First-principles data

According to PBEsol, CaCdSe2 [R-3m] has a softest optical mode frequency at q = 0 (negative if unstable) of 88.55 cm-1, an average ε<sub>∞</sub> of 7.698 and a direction-averaged n(0) of 2.775. At the HSE06 level, ordered MgSnP<sub>1.5</sub>As<sub>0.5</sub> [C2] ((001) plane strained biaxially by +0.75%) shows a softest optical mode frequency at q = 0 (negative if unstable) of 84.86 cm-1. At the PET-OMat-S (machine-learned potential) level, ordered BeSnP<sub>1.5</sub>Sb<sub>0.5</sub> [C2] shows a softest optical mode frequency at q = 0 (negative if unstable) of 84.82 cm-1. At the PBEsol level, Co1 Ga1 Mn2 [F-43m] ((111) plane strained biaxially by +2.4%) (remark: doubtful) shows a softest optical mode frequency at q = 0 (negative if unstable) of 200.9 cm-1. According to HSE06, YZnSn2 [P4/nmm] (+0.5% biaxial strain in the (001) plane) has a softest optical mode frequency at q = 0 (negative if unstable) of 59.48 cm-1. At the PBEsol level, ordered Ba<sub>1.5</sub>Sr<sub>0.5</sub>Ag<sub>2</sub>Se<sub>3</sub> [Cm] ((100) plane strained biaxially by -0.5%) shows a softest optical mode frequency at q = 0 (negative if unstable) of 38.80 cm-1. According to PET-OMAD-S (machine-learned potential), scheelite-type ZrGeO<sub>4</sub> (+1.6% equibiaxial strain in (100), other strain components zero) has a softest optical mode frequency at q = 0 (negative if unstable) of 156.0 cm-1. At the r2SCAN level, trigonal silver dicyanamide (AgC<sub>2</sub>N<sub>3</sub>) (uniaxial [1-100] strain of +1%) shows a softest optical mode frequency at q = 0 (negative if unstable) of 11.16 cm-1, an average ε<sub>∞</sub> of 3.604 and a direction-averaged n(0) of 1.898. At the HSE06 level, A15 V<sub>3</sub>Sn [Pm-3n] ((001) plane strained biaxially by -0.5%) shows a softest optical mode frequency at q = 0 (negative if unstable) of 91.66 cm-1. According to HSE06, Li4 S4 Zr1 [I-42m] has a softest optical mode frequency at q = 0 (negative if unstable) of 119.7 cm-1. At the PET-MAD-S 1.6 (machine-learned potential) level, ordered Cs<sub>0.5</sub>Rb<sub>0.5</sub>KSe [P4mm] shows a softest optical mode frequency at q = 0 (negative if unstable) of 42.19 cm-1. According to PBEsol, Ba1 F4 Ge1 [P4/mmm] has a softest optical mode frequency at q = 0 (negative if unstable) of -194.2 cm-1, an average ε<sub>∞</sub> of 3.109, a direction-averaged n(0) of 1.763 and an optical anisotropy Δn (n<sub>e</sub> − n<sub>o</sub>) of -0.036. At the PET-OMAD-S (machine-learned potential) level, TiPd2Cd [P4/mmm] shows a softest optical mode frequency at q = 0 (negative if unstable) of 101.4 cm-1. At the HSE06+D3(BJ) level, Cl3 Na1 Zn1 [Cmc2<sub>1</sub>] shows a softest optical mode frequency at q = 0 (negative if unstable) of 30.18 cm-1. At the SevenNet-l3i5+D3(BJ) (machine-learned potential) level, AlSeF [C2/m] shows a softest optical mode frequency at q = 0 (negative if unstable) of -171.8 cm-1. At the PBEsol level, Cs1 Ge1 I6 Sb1 [P312] shows a softest optical mode frequency at q = 0 (negative if unstable) of 16.85 cm-1, an average ε<sub>∞</sub> of 4.848 and a direction-averaged n(0) of 2.202. At the PBEsol level, Mo2 Ti2 V1 [R-3m] shows a softest optical mode frequency at q = 0 (negative if unstable) of 179.4 cm-1, a phonon resistivity ρ<sub>ph</sub> perpendicular to c at T = 300 K of 46.04 μΩ-cm, an e-ph resistivity at 300 K (I ∥ c) of 41.36 μΩ-cm, an electron-phonon coupling constant λ of 0.951 and an electron mean free path λ (300 K) of 1.950 nm. At the r2SCAN level, Ga5 In2 P6 Sb1 [R3m] shows a softest optical mode frequency at q = 0 (negative if unstable) of 33.80 cm-1. According to PBEsol, Ir2 Pt1 Rh1 [Pmm2] has a softest optical mode frequency at q = 0 (negative if unstable) of 106.4 cm-1, an electron-phonon coupling constant λ of 0.351 and an electron mean free path λ (300 K) of 7.979 nm. According to PBEsol, pyrochlore Sc2Si2O7 [Fd-3m] (at 8 GPa) has a softest optical mode frequency at q = 0 (negative if unstable) of 63.90 cm-1. At the r2SCAN level, Al5 As4 Bi3 In2 [R3m] (uniaxial [1-100] strain of +1.6%) shows a softest optical mode frequency at q = 0 (negative if unstable) of 18.34 cm-1. At the PBEsol level, GeSi4C5 [P3m1] shows a softest optical mode frequency at q = 0 (negative if unstable) of 131.3 cm-1, an average ε<sub>∞</sub> of 7.303, an average lattice thermal conductivity at 300 K of 213.7 W/m-K, a phonon thermal conductivity perpendicular to the c-axis at 300 K of 264.2 W/m-K, a Tr(κ<sub>L</sub>)/3 at 300 K with zero isotopic mass variance of 277.4 W/m-K and a direction-averaged n(0) of 2.703. According to LDA, Bi1 S1 Te1 Tl1 [R3m] has a softest optical mode frequency at q = 0 (negative if unstable) of 49.75 cm-1. At the PBEsol level, Ga1 Ru1 Sr2 [R3m] shows a softest optical mode frequency at q = 0 (negative if unstable) of 74.59 cm-1, a phonon resistivity ρ<sub>ph</sub> perpendicular to c at T = 300 K of 28.51 μΩ-cm, an e-ph resistivity at 300 K (I ∥ c) of 39.32 μΩ-cm, an electron-phonon coupling constant λ of 0.403 and an electron mean free path λ (300 K) of 6.513 nm.